{"formula": "amorphous phase of InGaZnO4 (3 K/ps quench)", "case": "O atom (bonded to 2 Ga and 1 Zn; 3.98 Å from the defect) at interstitial H (charge -1; as H on metal; nearest metals Ga at 1.7 Å, Zn at 1.9 Å, Ga at 2.4 Å, Ga at 2.6 Å and Ga at 3.2 Å)", "xc": "DFT-r2SCAN", "remark": "such values missed their lab check; a learned potential made the glass; usually not the lowest form at this charge", "¹⁷O quadrupolar coupling constant C_Q [MHz]": 4.79, "asymmetry parameter η of the electric field gradient tensor": 0.10}